| Compound | Case | Theory | Shortest hydrogen–molybdenum distance, from the molecule to the surface [Å] | min. d(Mo···Mo) between adsorbate and surface [Å] | Precursor Mo height above the top non-hydrogen atom of the undisturbed layer [Å] | net Bader charge on the adsorbed molecule [e] |
|---|---|---|---|---|---|---|
| bare Mo(110) | bis(cyclopentadienyl)dihydridomolybdenum adsorbed on a full inhibitor layer of (dimethylamino)trimethylsilane (bound by SiMe3(NMe2) → SiC5H14N* + ½ H2; 2.0 per nm²), less one molecule per cell,, 1.54 nm² cell | r2SCAN+rVV10 | 1.96 | 2.64 | -2.6 | -1.10 |